Calculated properties

amorphous-phase InGaZnO$_4$, O atom (bonded to 1 Ga and 2 Zn; 2.93 Å from the defect) at interstitial H (charge -1; as H on metal; nearest metals Zn at 1.7 Å, Zn at 1.7 Å, In at 2.6 Å, Ga at 3.3 Å and Zn at 3.3 Å) by HSE06 on r2SCAN geometries (remark: such values missed their lab check; a learned potential made the glass; usually not the lowest form at this charge) → NQCC C_Q for ¹⁷O 4.99 MHz